According to r2SCAN meta-GGA, orthorhombic B6 Nb2 Ti1 V2 (#65) has a wavelength (dip in reflectance) of 420 nm and a reflectance (dip in reflectance) of 46 %.
At the r2SCAN meta-GGA level, Ca2VIr3 (P63/mmc) shows a wavelength (dip in reflectance) of 410 nm and a reflectance (dip in reflectance) of 48 %.
According to r2SCAN meta-GGA, Li2Pt (P6/mmm) has a wavelength (dip in reflectance) of 700 nm and a reflectance (dip in reflectance) of 48 %.
According to r2SCAN meta-GGA, antifluorite Ir2P has a wavelength (dip in reflectance) of 600 nm and a reflectance (dip in reflectance) of 28 %.
At the r2SCAN meta-GGA level, cubic Mn1 Pd2 Sc1 (#225) shows a wavelength (dip in reflectance) of 500 nm and a reflectance (dip in reflectance) of 31 %.
According to r2SCAN meta-GGA, cubic Cu2 Ge1 Li1 (#225) has a wavelength (dip in reflectance) of 570 nm and a reflectance (dip in reflectance) of 7 %.
At the r2SCAN meta-GGA level, monoclinic Ca3 Si4 Zn2 (#12) shows a wavelength (dip in reflectance) of 410 nm and a reflectance (dip in reflectance) of 40 %.
According to r2SCAN meta-GGA, orthorhombic Ag6 Ba1 Sr5 (#65) has a wavelength (dip in reflectance) of 700 nm and a reflectance (dip in reflectance) of 33 %.
At the r2SCAN meta-GGA level, cubic Mg1 Rh1 Ru1 Ti1 (#216) shows a wavelength (dip in reflectance) of 620 nm and a reflectance (dip in reflectance) of 46 %.
According to r2SCAN meta-GGA, orthorhombic Co1 Fe2 (#65) has a wavelength (dip in reflectance) of 440 nm and a reflectance (dip in reflectance) of 51 %.
At the r²SCAN+rVV10 level, La5AgTe4 (Immm) shows a wavelength (dip in reflectance) of 570 nm and a reflectance (dip in reflectance) of 19 %.
According to r2SCAN meta-GGA, tetragonal Cu1 Ga2 Hf1 (#123) has a wavelength (dip in reflectance) of 660 nm and a reflectance (dip in reflectance) of 48 %.
According to r2SCAN meta-GGA, orthorhombic Cd2 Cs1 (#74) has a wavelength (dip in reflectance) of 740 nm and a reflectance (dip in reflectance) of 40 %.
According to r2SCAN meta-GGA, cubic Cu1 Mg1 Ni1 Zn1 (#216) has a wavelength (dip in reflectance) of 420 nm and a reflectance (dip in reflectance) of 47 %.
According to r2SCAN meta-GGA, hexagonal Ca3 Cu1 In3 Sn2 (#189) has a wavelength (dip in reflectance) of 440 nm and a reflectance (dip in reflectance) of 53 %.
According to r2SCAN meta-GGA, orthorhombic Ca2 Ni2 Zn1 (#71) has a wavelength (dip in reflectance) of 520 nm and a reflectance (dip in reflectance) of 51 %.
At the r2SCAN meta-GGA level, orthorhombic Ge2 Pt1 (#58) shows a wavelength (dip in reflectance) of 700 nm and a reflectance (dip in reflectance) of 40 %.
According to r2SCAN meta-GGA, rhombohedral Ag1 Au4 Zn10 (#166) has a wavelength (dip in reflectance) of 420 nm and a reflectance (dip in reflectance) of 59 %.
At the r2SCAN meta-GGA level, monoclinic Al4 Sn2 Y3 (#12) shows a wavelength (dip in reflectance) of 430 nm and a reflectance (dip in reflectance) of 50 %.
According to r2SCAN meta-GGA, monoclinic C4 Nb1 Ta2 Ti1 (#10) has a wavelength (dip in reflectance) of 480 nm and a reflectance (dip in reflectance) of 31 %.
At the r2SCAN meta-GGA level, tetragonal Ag4 Ge3 Mg1 Sr2 (#115) shows a wavelength (dip in reflectance) of 410 nm and a reflectance (dip in reflectance) of 39 %.
According to r2SCAN meta-GGA, hexagonal Al12 Mg2 Ni7 (#174) has a wavelength (dip in reflectance) of 520 nm and a reflectance (dip in reflectance) of 51 %.
At the r2SCAN meta-GGA level, tetragonal Er2 Ga10 Os3 (#127) shows a wavelength (dip in reflectance) of 660 nm and a reflectance (dip in reflectance) of 45 %.
According to r2SCAN meta-GGA, orthorhombic Ge3 Pt1 Sr2 (#69) has a wavelength (dip in reflectance) of 720 nm and a reflectance (dip in reflectance) of 37 %.